Computed values

| Formula | Symmetry | Case | Method | Remark | Result |
|---|---|---|---|---|---|
| ZrO2(-111) (monoclinic, fluorinated surface, 18.0 F/nm²) | - | reaction Zr* + 4 F* + 3 C2H6(g) → Zr vacancy + ZrF(C2H5)3(g) + 3 HF(g) at a top Zr atom (originally bonded to 6 F; already out on the surface, 6.4 Å from its lattice site), reconstructed surface, 1.33 nm² cell | RPBE//r2SCAN+rVV10 | r2SCAN+rVV10 missed its lab check on which materials etch; the last uptake includes an O atom's return to its site; the surface has many rebuilt forms, and lower ones may exist; the surface is metastable, as it has a lower form | overall reaction energy per atom removed 8.58 eV |
| polar o-phase HfO2 (Pca21, No. 29) with Se at an anion-site fraction of 1.56% | - | zero stress, Hf32O63Se supercell, lowest-energy unconstrained polarization switching path found for 32 formula units | HSE06 on r2SCAN+rVV10 geometries | - | computed band gap (at the transition state) 4.55 eV |
| F-covered 4H-SiC(11-20) (bare starting surface, 1.9 F nm⁻²) | - | reaction HF(g) → F(surface) + 1/2 H2(g), simulation cell with a 1.07 nm² cross-section parallel to the surface | RPBE//r2SCAN+rVV10 | r2SCAN+rVV10 missed its lab check on metals | mean reaction energy (from zero up to this coverage) -1.43 eV |
| aqueous [Cu(C6H4O2)2]³⁻ ion | - | roughly seesaw, singlet, ligand bound by 4 phenolic O; ligand, in any protonation state: catecholate | B3LYP-D4/C-PCM with no outer waters | - | zero-point energy 444.8 kJ/mol; coordination number of Cu 4 |
| bare AlN(10-10) | - | C atom (bonded to 2 F and C, and to N of the surface) of intact adsorbed hexafluorobutadiene, coverage 1.08 per nm² | PBEsol ΔSCF on r2SCAN+rVV10 geometries | not checked against measurements; at best metastable, as a reacted form is lower | core-level C 1s binding-energy shift (relative to C bonded to 2 F and C in gaseous C4F6) -1.17 eV |
| the aqueous cleavage of the In-O bond of In(OH)2(H2O)-OIn(OH)2(H2O) (a cluster model of In2O3) by two HF | - | 3 further explicit waters, etchant at 1 mol/L, its parts already together, a path on which the metal first binds the new group | ωB97M-V/SMD//B3LYP-D4 | this method missed its lab check; the metal has fewer neighbors than in many solids, so may react far more easily than its film; the metal may hold too few waters; ωB97M-V's barriers on metals are below measured ones; forms with a further bridge, which can be much lower, were left out | gas-phase electronic part of the Gibbs energy barrier at 25 °C 33.7 kJ/mol; continuum solvation part of the Gibbs energy barrier at 25 °C 10.3 kJ/mol; zero-point part of the Gibbs energy barrier at 25 °C -3.1 kJ/mol; thermal enthalpy part of the Gibbs energy barrier at 25 °C -1.7 kJ/mol; entropic (-TΔS) part of the Gibbs energy barrier at 25 °C 3.2 kJ/mol |
| dissociation of adsorbed COOH into adsorbed CO2 and H on Ir(100) | - | - | r2SCAN+rVV10//rev-vdW-DF2 | the same calculation in rev-vdW-DF2 missed its lab check | activation barrier from the adsorbed reactant 1.15 eV |
| wurtzite GaN | - | P replacing N neighboring the Ga self-interstitial, net magnetization 0 μB (q = +3), 1 μB (q = +2), metastable geometry for q = +3 | r2SCAN + one-dimensional multiphonon theory with HSE06 coupling | one charge is never the lowest (negative U); from an extrapolated curve; other routes probably dominate; such values missed their lab check badly, and real capture can be far faster | direct multiphonon capture cross-section at 300 K (electron capture at charge +3) 5.7e-14 cm² |
| bixbyite In2O3 | Ia-3 | Hf on In's site next to interstitial O, in its lowest form at each charge | HSE06 | the pair may not be bound; not checked against measurements | transition level above valence band (+2/+1) 0.28 eV; pressure coefficient of the transition level's height above the valence band (+2/+1) -20 meV/GPa; pressure coefficient of the transition level's depth below the conduction band (+2/+1) 57 meV/GPa |
| GaAs | F-43m | B substituting for Ga at an undissociated screw dislocation, Burgers vector 1/2⟨110⟩, line along ⟨110⟩, core structure: glide set, reconstructed with a double period, one defect per 16.0 Å of line | HSE06 on r2SCAN geometries | the same calculation in r2SCAN missed its lab check in Si | binding energy to the dislocation (positive if they attract, Fermi level 0.17 eV above the valence band) 0.28 eV; binding energy to the dislocation (positive if they attract, Fermi level 1.16 eV above the valence band) 0.40 eV |
| Si(SiH3)F2-SiH3 + HF2⁻ + NH4⁺ (aqueous Si–Si cleavage, Si cluster model) | - | 3 extra explicit H2O, [preassociated etchant] = 1 M, associative mechanism | ωB97M-V/SMD//B3LYP-D4 | this method missed its lab check; no saddle was found, so a constrained structure stands in for it | electronic energy of the second transition state relative to the separated reactants (Si-Si breaks) 5.1 kJ/mol |
| amorphous HfSiO4 | - | reaction Si-O + HBr → Si-Br + H-O of one molecule with one Si-O bond, at one 1.6 Å bond picked for a low transition state and for a low product, with the attacked Si bonded to 4 O, and the leaving O to 2 Si at an angle of 130° to the bond | r2SCAN on r2SCAN+rVV10 geometries | barely checked against measurements; a learned potential made the glass; other bonds change too; probably about 0.2 eV too low, to judge by coupled cluster on molecules; the search is unsure in glasses with a metal; the highest of 2 saddles; includes the molecule's move from another atom, where it may react more easily; the attacked bond doesn't fully break; a higher saddle may lie on the way | activation barrier (from the molecule's lowest state beside the bond) 0.19 eV |
| monoclinic (P21/c) Hf0.5Zr0.5O2 with uncompensated vacancies on 3.12% of the O sites | - | clamped to the polar phase's (001) plane at -2% biaxial strain, in its own lowest orientation, one quasi-random Hf16Zr16O62 cell | r2SCAN | not checked against measurements | computed band gap (counting any defect levels) 1.22 eV |
| otherwise bare Y2O3(111) slab in the bixbyite structure carrying 4.6 adsorbed HBr per nm² | - | removal of one surface atom as H2O(g), simulation cell with a 1.94 nm² cross-section parallel to the surface | rev-vdW-DF2//r2SCAN+rVV10 | not checked against measurements; a rebuilt layer, which a real surface needn't reach; an upper bound | removal energy (at the easiest site found, with any ligands taken from the surface) 1.33 eV |
| monoclinic Ga2O3 | - | Re replacing Ga, on Ga bonded to 6 O at 2.00 Å on average, magnetization 0 μB per cell at charge +4 and 1 μB per cell at charge +3, not the lowest-energy form at charge +4 | r2SCAN | one charge would lose its carrier to a band; such values missed their lab check | emission width at 0 K (electron capture at charge +4) 0.51 eV |
| low-cristobalite SiO2(101) carrying 4.9 single silanol (≡Si–OH) sites per nm² | - | etch step (*NH)(*O)2SiF + HF(g) + NH3(g) → (*NH)(*O)SiF2 + *OH + NH3(g) (HF breaking the Si-O back bond, with NH3 as the proton's relay; NH in place of one of the site's O neighbours), computational cell spanning 1.63 nm² in the surface plane | transition-state theory on RPBE//r2SCAN+rVV10 | r2SCAN+rVV10 missed its lab check on barriers; a barrierless path may exist; a proton is already shared or passed in the adsorbed state; the products lie above the transition state; the saddle may be that of another motion | log10 of the rate constant of crossing the barrier in s⁻¹ (from the adsorbed state, 25 °C) -6.8; log10 of the rate constant of crossing the barrier in s⁻¹ (from the adsorbed state, 250 °C) 1.9; log10 of the rate constant of crossing the barrier in s⁻¹ (from the adsorbed state, 600 °C) 6.7 |
| the reaction ZrCpCl3(g) + 7/2 [AlI3]2(g) + 15/2 H2(g) → ZrAl3(s) + AlCp(g) + 3 AlClI2(g) + 15 HI(g) | - | - | r2SCAN+rVV10//rev-vdW-DF2 | this method missed its lab check, putting depositions too far uphill | electronic reaction energy 19.92 eV; reaction free energy with each gas at 1 bar (200 °C) 14.09 eV; reaction free energy with each gas at 1 bar (300 °C) 13.02 eV; reaction free energy with each gas at 1 bar (400 °C) 11.97 eV |
| clean InAs(110) surface | - | surface In atom (bonded to 3 As, and to C of the adsorbate; 0.1 Å below the adsorbate-free surface's top heavy atom) beside the adsorbed product of the step AlMe3 → AlMe2* + Me*, at a coverage of 0.64/nm² | PBEsol ΔSCF on r2SCAN+rVV10 geometries | its lab check passed, but had no case like this; its calibration, in a metal, may not carry over; the product may have lower forms | core-level In 3d5/2 binding energy (from the vacuum level of the adsorbate-free surface, calibrated to one measured line) 448.69 eV |
| C | Fd-3m | Na on a lattice site, spin state with total moment 1 μB for defect charge -2 and 0 μB for defect charge -3 | r2SCAN | an unsure charge correction; such values missed their lab check | effective phonon energy (charge -2, along the -2/-3 configuration coordinate) 34 meV; relaxation energy (charge -3, from the geometry of charge -2) 0.10 eV; Huang Rhys factor (charge -3, from the geometry of charge -2) 2.2; effective phonon energy (charge -3, along the -2/-3 configuration coordinate) 43 meV |
| zero-bias junction of FE Hf0.5Zr0.5O2(001) (Pca2_1) with Ta-terminated TaN(111) on both sides | - | ordered-alloy film of 8 cation layers, rocksalt TaN strained to the film lattice, monodomain with sharp interfaces, P relative to cubic fluorite, 1/2 F added per outermost cation at the top interface, P directed toward the top electrode | PBEsol on r2SCAN+rVV10 geometries | not checked against measurements; an electrode reconstructed | out-of-plane electric field in the film (negative if it opposes the polarization) -0.6 MV/cm |
| Si0.5Ge0.5(100)-(2×1), with one Cl on each dimer atom | - | C atom (in C5H5; bonded to 2 H and 2 C) of reacted MgCp2 (turned into C10H10ClMg (with Cl from the slab, on Cl and Si)), coverage 0.82 per nm² | PBEsol ΔSCF on r2SCAN+rVV10 geometries | its lab check passed, but had no case like this; one random arrangement of the alloy; other products may be lower | core-level C 1s binding energy (from the vacuum level of the adsorbate-free surface, calibrated to one measured line) 290.24 eV |
| amorphous oxide of In and Zn in the atomic ratio 2:1 | - | O atom (bonded to 2 In and 2 Zn; 2.61 Å from the defect) at an O vacancy (charge +2; the missing O was bonded to 4 In; nearest metals In at 2.1 Å, In at 2.3 Å, In at 2.5 Å, In at 2.6 Å and In at 3.3 Å) | r2SCAN | not checked against measurements; a learned potential made the glass; without the cell's charged background, about 0.2 eV higher per unit of positive charge; with the core hole its sign may differ | initial-state O 1s binding-energy shift (relative to its element's mean in the defect-free film) -0.38 eV; initial-state O 1s binding-energy shift (relative to the same atom without the defect) 0.44 eV |
| transition state for conversion of ZrF4 and HBr into ZrBrF3 and HF by homogeneous vapor-phase protonolysis | - | reaction path with spin multiplicity 1 | ωB97X-D3(BJ) | - | H-F distance (forming bond) 1.25 Å; H-F Mayer bond order (forming bond) 0.33 |
| lead at the coincidence-lattice interface between the (001) faces of Mo and TiN | - | Γ = 1/0.79 atoms/nm², 8:9 interface supercell, twisted by 45°, TiN lattice strained -0.7% and -0.7% | r2SCAN | this method missed its lab check; an idealized interface, with no sites tried inside the TiN | Rice-Wang change in the work of separation per solute atom (negative if embrittling) (solute on the Mo fracture surface) -2.35 eV; change in the work of separation per area (solute on the Mo fracture surface) -0.47 J/m² |
| W–O bond cleavage in WO2(OH)-OWO2OH (a cluster model of WO3) by HF2⁻ in aqueous solution | - | microsolvated by 3 extra waters, 1 mol/L etchant, metal binds the entering ligand first | r2SCAN-D4/SMD//B3LYP-D4 | this method missed its lab check; the change with temperature is unreliable; the metal has fewer neighbors than in many solids, so may react far more easily than its film; the metal may hold too few waters; ωB97M-V's barriers on metals are below measured ones; forms with a further bridge, which can be much lower, were left out | log10 of the Eyring rate per bond in s⁻¹ (80 °C, 1 mol/L of etchant) 5.1 |
| gas-phase dissociative ionization e⁻ + GeCl2(OiPr) → GeCl2⁺ + OiPr + 2 e⁻ | - | - | CCSD(T)//ωB97X-D3(BJ) | not checked against measurements | thermochemical threshold energy at 0 K 12.04 eV |
| diamond-cubic Ge | Fd-3m | vanadium on a lattice site, at the measured lattice, charge -1, spin 1, about Td symmetry, nucleus: Ge with 4 Ge at 2.44 to 2.45 Å, 4.02 Å from the atom with the most spin, mean of 12 alike | DD-PBE0 on HSE06 geometries | - | net spin on the atom (in its Voronoi cell) 0.001 electrons |
| layered hexagonal (held flat) AlN with Mg on 25% of the cation sites and Zr on 25% of the cation sites, with the dopants filling adjacent basal planes in turn | - | stress-free, Al24Mg12Zr12N48 cell | HSE06 on r2SCAN+rVV10 geometries | not checked against measurements | highest filled level relative to the wurtzite phase's (aligned at the anions) -0.14 eV; lowest empty level relative to the wurtzite phase's (aligned at the anions) -0.12 eV |
| Zn2SnO4 (P4122) with W on 12.5% of the Sn sites (1.5×10²¹ cm⁻³) | - | periodic array of neutral dopants, at the undoped r2SCAN lattice, no spin-orbit coupling | HSE06 on r2SCAN geometries | not checked against measurements | computed band gap of the undoped host 3.226 eV |
| the gas-phase protolysis ZrCl4 + CH3C(O)OH → Zr(CH3C(O)O)Cl3 + HCl | - | - | ωB97X-D3(BJ) | - | Zr-O distance (new bond in the first product) 2.15 Å; Zr-O Mayer bond order (new bond in the first product) 1.09; Hirshfeld charge on the Zr in the first product 0.66 e; H-Cl distance (new bond in the second product) 1.28 Å; H-Cl Mayer bond order (new bond in the second product) 0.99 |
| amorphous oxide of In and Ga in the atomic ratio 1:5 | - | Ga atom (bonded to 4 O; 3.05 Å from the defect) at an O vacancy holding one H (charge +1; as H on metal; the missing O was bonded to 3 Ga; nearest metals Ga at 1.8 Å, Ga at 2.0 Å, Ga at 2.1 Å, Ga at 3.1 Å and Ga at 3.6 Å) | r2SCAN | such values missed their lab check; a learned potential made the glass | quadrupole coupling C_Q of ⁷¹Ga -14.7 MHz; field-gradient asymmetry η 0.65 |
| H at an interstitial site near the interface between the MoS2 monolayer and its amorphous Al2O3 overlayer | - | 0.4 Å into the monolayer MoS2 from interface 2, bonded to 1 S at charge +1, bonded to 1 S at charge -1 | TASK | one site in one model; the same calculation in HSE06 missed its lab check | effective correlation energy U (charge 0) 0.13 eV |